Simulation summary

We ran r2SCAN on GaHCl in I4/mmm, tetragonal (remark: doubtful: two programs disagree under PBEsol) and found that its mean NN distance is 1.961 Å and its cell parameter along the c axis is 17.52 Å.